Calculated properties

1. cubic GaAs, magnesium replacing gallium paired with the hydrogen interstitial (Mg_Ga–H_i), charge -1, spin 1/2, about Cs symmetry, nucleus: As with 4 Ga at 2.44 to 2.46 Å, 5.73 Å from the atom with the most spin: HSE (remark: this charge is never the stable one; not fully relaxed) ⁷⁵As nuclear quadrupole coupling constant -7.27 MHz, quadrupolar asymmetry parameter ηQ 0.24, net unpaired spin inside the atomic Voronoi polyhedron 0.063 electrons, net s-electron spin within the atom's projector augmented-wave sphere 0.009 electrons, site-projected net spin of p character (PAW sphere) 0.022 electrons, Nd↑ − Nd↓ in the atom's PAW sphere 0.002 electrons